Calculated properties

Formula; Space group; Method; Result
Cu₂C₆N₅H₄Br; Cc, No. 9; r²SCAN; ε∞ (r2SCAN) 4.36
SbAsO₂F₂; P1̄, No. 2; r2SCAN+D4; "frequency of the most intense Raman mode above 50 cm⁻¹ 531 cm^-1; Raman efficiency of the most intense line above 50 cm⁻¹ 208.4 10⁻⁹ per cm and steradian; total Raman scattering efficiency above 50 cm⁻¹ (excluding LO modes) 864.0 10⁻⁹ per cm and steradian; area of the strongest Raman peak normalized to the total area above 50 cm⁻¹ (LO phonons omitted) 24 %; frequency of the highest optical mode at q = 0 neglecting LO–TO splitting 752 cm^-1"